Simulation summary

formula  case  functional  remark  result
interstitial B at the Si-terminated CoSi2(111)/Si-terminated 3C-SiC(111) coincidence interface  interfacial solute density of one atom per 1.10 nm², 9:13 surface cells in coincidence at 13.9°, SiC side strained by 1.5% and 1.5%  PBEsol  the same calculation in r2SCAN missed its lab check; an idealized interface, with no sites tried inside the SiC; it's nearly two separate defects in one place; on the faces it's nearly two separate defects  change in ideal work of separation per segregant atom, Rice-Wang thermodynamic model, segregant on the CoSi2 fracture surface (negative if embrittling) 0.23 eV
Ar solute at a Σ17 [001](410) symmetric tilt GB in fcc Cu  1 solute atom per 0.79 nm²  RPBE  only its sign in r2SCAN was checked against measurements  Δ(2γ_int) per solute atom in the Rice-Wang model, solute in the as-cleaved position (negative = embrittling) -3.46 eV
substitutional W on Si sites at the MoSi2(110)/TiN(111) interface (tetragonal MoSi2, Ti-terminated TiN)  interfacial solute density of one atom per 0.71 nm², 4:9 surface cells in coincidence at 0.1°, TiN side strained by 0.9% and 0.6%  PBEsol  the same calculation in r2SCAN missed its lab check; an idealized interface, with no sites tried inside the TiN; the conductor would break within itself first  change in ideal work of separation per segregant atom, Rice-Wang thermodynamic model, segregant on the MoSi2 fracture surface (negative if embrittling) -0.62 eV
substitutional Ti on Sc sites at the Al3Sc(111)/TaN(0001) interface (WC-type TaN, Ta-terminated)  interfacial solute density of one atom per 0.87 nm², 1:4 surface cells in coincidence at 0°, TaN side strained by -1.6% and -1.6%  RPBE  the same calculation in r2SCAN missed its lab check; an idealized interface, with no sites tried inside the TaN; the conductor would break within itself first  change in ideal work of separation per segregant atom, Rice-Wang thermodynamic model, segregant on the Al3Sc fracture surface (negative if embrittling) 0.12 eV
metastable Al-terminated θ-CuAl2(001)/Ta-terminated WC-type TaN(0001) coincidence interface with Si substituting for Al  interfacial solute density of one atom per 1.08 nm², 3:15 surface cells in coincidence at 15°, TaN side strained by 0.1% and -3.7%  RPBE  the same calculation in r2SCAN missed its lab check; an idealized interface, with no sites tried inside the TaN; the clean interface may be only metastable; the fracture surfaces are metastable; the conductor would break within itself first  change in ideal work of separation per segregant atom, Rice-Wang thermodynamic model, segregant on the CuAl2 fracture surface (negative if embrittling) -0.33 eV
Ag at the Σ9 (114)[1-10] symmetric tilt grain boundary in fcc Rh  one solute atom per 1.23 nm²  RPBE  only its sign in r2SCAN was checked against measurements; the fracture surfaces are metastable  Rice-Wang ΔW_sep per solute, most favorable free-surface site on either side of the fracture (< 0 embrittling) -0.79 eV
V impurity at the Mo(110)/bcc-Ta(110) coincidence-site-lattice interface  A = 0.63 nm² per solute, coincidence lattice of 9:8 surface meshes, azimuthal rotation 19.5°, Ta strained by 1.1% and 1.1%  PBEsol  the same calculation in r2SCAN missed its lab check; an idealized interface, with no sites tried inside the Ta; an atom of the conductor has entered the other material  Rice-Wang change in work of separation per solute atom, solute on the Ta fracture surface (negative if embrittling) 1.57 eV
Ti at the coincidence interface of Cu(111) with two sheets of 2H-MoS2  interfacial solute density of one atom per 1.04 nm², 19:12 surface cells in coincidence at 6.6°, MoS2 side strained by -0.2% and -0.2%  RPBE+D4  the same calculation in r2SCAN missed its lab check; an idealized interface, with no sites tried inside the MoS2  Rice-Wang change in work of separation per solute atom, solute on the Cu fracture surface (negative if embrittling) 0.78 eV
Pd located at the Σ7 (0001) twist grain boundary of hcp Ru  1 solute atom per 1.33 nm²  r2SCAN  only its sign was checked against measurements  Rice-Wang ΔW_sep per solute, most favorable free-surface site on either side of the fracture (< 0 embrittling) -0.41 eV; change in the Griffith work of interfacial separation due to the solute (most stable site on either fracture surface) -0.05 J m⁻²
P at the Σ3 (112)[1-10] symmetric tilt grain boundary of bcc W  1 solute atom per 0.74 nm²  RPBE  only its sign in r2SCAN was checked against measurements  Rice-Wang ΔW_sep per solute, most favorable free-surface site on either side of the fracture (< 0 embrittling) -2.99 eV
Y at the Cu(111)/TiN(111) coincidence interface with N-terminated TiN  interfacial solute density of one atom per 0.66 nm², 4:3 surface cells in coincidence at 30°, TiN side strained by -2.4% and -2.4%  PBEsol  the same calculation in r2SCAN missed its lab check; an idealized interface, with no sites tried inside the TiN; may depend strongly on the coverage; the two sides sheared, so it depends on the coverage  Rice-Wang change in work of separation per solute atom, solute on the Cu fracture surface (negative if embrittling) 0.73 eV
In at the Σ17 (530)[001] STGB in bcc Mo  1 solute atom per 0.87 nm²  r2SCAN  only its sign was checked against measurements  Rice-Wang ΔW_sep per solute, most favorable free-surface site on either side of the fracture (< 0 embrittling) -2.05 eV; change in the Griffith work of interfacial separation due to the solute (most stable site on either fracture surface) -0.38 J m⁻²
substitutional Al on W sites at the WSi2(110)/TiN(111) interface (tetragonal WSi2, N-terminated TiN)  interfacial solute density of one atom per 0.71 nm², 4:9 surface cells in coincidence at 0.2°, TiN side strained by 1.2% and 0.4%  PBEsol  the same calculation in r2SCAN missed its lab check; an idealized interface, with no sites tried inside the TiN; the fracture surfaces are metastable  change in ideal work of separation per segregant atom, Rice-Wang thermodynamic model, segregant on the TiN fracture surface (negative if embrittling) -2.14 eV
S-segregated Ru(0001)/TiN(001) coincidence interface  interfacial solute density of one atom per 1.01 nm², 16:11 surface cells in coincidence at 4.3°, TiN side strained by 3.1% and -0.2%  PBEsol  the same calculation in r2SCAN missed its lab check; an idealized interface, with no sites tried inside the TiN  Rice-Wang change in work of separation per solute atom, solute on the Ru fracture surface (negative if embrittling) -2.17 eV
Ti substituted for Si at the (211) twin boundary of C11b-type MoSi2  1 solute atom per 0.85 nm²  PBEsol  not checked against measurements  Δ(2γ_int) per solute atom in the Rice-Wang model, solute in the as-cleaved position (negative = embrittling) 1.27 eV
Cu-for-Ni substitution at the coincidence interface of Ta-terminated TaN(0001) (WC structure type) on Pnma NiSi(010)  interfacial solute density of one atom per 1.42 nm², 5:19 surface cells in coincidence at 7.4°, TaN side strained by 3.5% and -3%  r2SCAN  this method missed its lab check; an idealized interface, with no sites tried inside the TaN; the host has moments that may be an artifact; the conductor would break within itself first  change in ideal work of separation per segregant atom, Rice-Wang thermodynamic model, segregant on the TaN fracture surface (negative if embrittling) 0.39 eV; change in work of separation per unit area, solute on the TaN fracture surface 0.04 J m⁻²
Ru substituting for Co at the coincidence interface of Si-terminated CoSi2(111) with Ta-terminated WC-type TaN(0001)  one solute atom per 0.86 nm², matched at 7:12 surface cells, rotated by 10.9°, TaN strained by -2.2% and -2.2%  r2SCAN  this method missed its lab check; an idealized interface, with no sites tried inside the TaN; the conductor would break within itself first  change in ideal work of separation per segregant atom, Rice-Wang thermodynamic model, segregant on the TaN fracture surface (negative if embrittling) 1.56 eV; change in work of separation per unit area, solute on the TaN fracture surface 0.29 J m⁻²
interfacial Ar at coincident Cu(111)/Ru(0001)  A = 0.72 nm² per solute, coincidence lattice of 13:12 surface meshes, azimuthal rotation 16.1°, Ru strained by -2.7% and -2.7%  PBEsol  the same calculation in r2SCAN missed its lab check; an idealized interface, with no sites tried inside the Ru; the conductor would break within itself first  Rice-Wang change in work of separation per solute atom, solute on the Cu fracture surface (negative if embrittling) -5.33 eV
Ti→Co substitution at the coincident-site-lattice interface of C54 TiSi2(001) and two-layer graphene  solute coverage 1 atom/0.59 nm², coincidence of 1:4 surface cells, twist angle 0.1°, in-plane strain in graphene of -2.8% and -3.4%, axes ordered a < b < c  RPBE+D4  the same calculation in r2SCAN missed its lab check; an idealized interface, with no sites tried inside the graphene; its dispersion energy is unsure; its electronic state is unsure; the fracture surfaces are metastable  change in ideal work of separation per segregant atom, Rice-Wang thermodynamic model, segregant on the TiSi2 fracture surface (negative if embrittling) -0.23 eV
tungsten on Ru sites in the RuAl(110) / N-terminated TiN(111) coincidence interface  interfacial solute density of one atom per 1.64 nm², 13:21 surface cells in coincidence at 11.3°, TiN side strained by 1.7% and -1.2%  PBEsol  the same calculation in r2SCAN missed its lab check; an idealized interface, with no sites tried inside the TiN  change in ideal work of separation per segregant atom, Rice-Wang thermodynamic model, segregant on the TiN fracture surface (negative if embrittling) -0.50 eV
S substituting for Al at the coincidence interface of Al-terminated θ-CuAl2(001) with TiN(001)  interfacial solute density of one atom per 0.72 nm², 1:4 surface cells in coincidence at 0°, TiN side strained by 0.3% and 0.3%  r2SCAN  this method missed its lab check; an idealized interface, with no sites tried inside the TiN  change in ideal work of separation per segregant atom, Rice-Wang thermodynamic model, segregant on the TiN fracture surface (negative if embrittling) -0.27 eV; change in work of separation per unit area, solute on the TiN fracture surface -0.06 J m⁻²
F at the coincidence interface of Cu(111) with N-terminated WC-type TaN(0001)  one solute atom per 0.66 nm², matched at 4:3 surface cells, rotated by 30°, TaN strained by -0.6% and -0.6%  PBEsol  the same calculation in r2SCAN missed its lab check; an idealized interface, with no sites tried inside the TaN; the fracture surfaces are metastable  change in ideal work of separation per segregant atom, Rice-Wang thermodynamic model, segregant on the TaN fracture surface (negative if embrittling) -4.39 eV
P at the coincidence interface of Mo(110) with N-terminated wurtzite AlN(000-1)  one solute atom per 0.84 nm², matched at 6:5 surface cells, rotated by 19.5°, AlN strained by 1.4% and -0.6%  PBEsol  the same calculation in r2SCAN missed its lab check; an idealized interface, with no sites tried inside the AlN  Rice-Wang change in work of separation per solute atom, solute on the Mo fracture surface (negative if embrittling) -0.75 eV
Mo substituting for Co at the coincidence interface of Si-terminated CoSi2(111) with β-Si3N4(0001)  one solute atom per 0.49 nm², matched at 4:1 surface cells, rotated by 0°, Si3N4 strained by -1.2% and -1.2%  PBEsol  the same calculation in r2SCAN missed its lab check; an idealized interface, with no sites tried inside the Si3N4; depends on the coverage, as the cell is narrow; the fracture surfaces are metastable  change in ideal work of separation per segregant atom, Rice-Wang thermodynamic model, segregant on the CoSi2 fracture surface (negative if embrittling) 0.42 eV
N segregated at the Σ5 (310)[001] symmetric tilt grain boundary in fcc Au  1 solute atom per 0.54 nm²  PBEsol  only its sign in r2SCAN was checked against measurements  Rice-Wang ΔW_sep per solute, most favorable free-surface site on either side of the fracture (< 0 embrittling) -0.83 eV
Pd segregated to the coincidence interface between Cu(111) and Al-terminated wurtzite AlN(0001)  interfacial solute density of one atom per 0.72 nm², 13:9 surface cells in coincidence at 13.9°, AlN side strained by -2.2% and -2.2%  RPBE  the same calculation in r2SCAN missed its lab check; an idealized interface, with no sites tried inside the AlN; the conductor would break within itself first; includes a transfer of charge that parted faces wouldn't have  change in ideal work of separation per segregant atom, Rice-Wang thermodynamic model, segregant on the AlN fracture surface (negative if embrittling) -0.86 eV
Ge-segregated Mo(110)/TiN(001) coincidence interface  interfacial solute density of one atom per 0.84 nm², 12:10 surface cells in coincidence at 26.2°, TiN side strained by -1.9% and -4.1%  PBEsol  the same calculation in r2SCAN missed its lab check; an idealized interface, with no sites tried inside the TiN; the fracture surfaces are metastable  Rice-Wang change in work of separation per solute atom, solute on the Mo fracture surface (negative if embrittling) -1.74 eV
Co-for-Al substitution at the CSL interface of NiAl(110) and 3C-SiC(111) (Si-terminated)  interfacial solute density of one atom per 1.16 nm², 10:14 surface cells in coincidence at 10.9°, SiC side strained by 1.4% and -0.6%  r2SCAN  this method missed its lab check; an idealized interface, with no sites tried inside the SiC  change in ideal work of separation per segregant atom, Rice-Wang thermodynamic model, segregant on the NiAl fracture surface (negative if embrittling) 0.27 eV; change in work of separation per unit area, solute on the NiAl fracture surface 0.04 J m⁻²
Zn segregated to the coincidence interface between Ru(0001) and N-terminated wurtzite AlN(000-1)  interfacial solute density of one atom per 0.76 nm², 4:3 surface cells in coincidence at 30°, AlN side strained by 0.5% and 0.5%  PBEsol  the same calculation in r2SCAN missed its lab check; an idealized interface, with no sites tried inside the AlN  Rice-Wang change in work of separation per solute atom, solute on the Ru fracture surface (negative if embrittling) -0.57 eV
Mo substituted for Si at the (211) twin boundary of C11b-type WSi2  1 solute atom per 0.85 nm²  RPBE  not checked against measurements  Δ(2γ_int) per solute atom in the Rice-Wang model, solute in the as-cleaved position (negative = embrittling) 0.51 eV
interfacial Mg at coincident W(001)/TiN(001)  interfacial solute density of one atom per 0.80 nm², 8:9 surface cells in coincidence at 45°, TiN side strained by -0.2% and -0.2%  PBEsol  the same calculation in r2SCAN missed its lab check; an idealized interface, with no sites tried inside the TiN  Rice-Wang change in work of separation per solute atom, solute on the W fracture surface (negative if embrittling) -1.88 eV
Mg at the coincidence interface of Mo(110) with Si-terminated 3C-SiC(111)  one solute atom per 0.84 nm², matched at 6:5 surface cells, rotated by 19.5°, SiC strained by 2.3% and 0.2%  RPBE  the same calculation in r2SCAN missed its lab check; an idealized interface, with no sites tried inside the SiC; includes a transfer of charge that parted faces wouldn't have  change in ideal work of separation per segregant atom, Rice-Wang thermodynamic model, segregant on the SiC fracture surface (negative if embrittling) -1.39 eV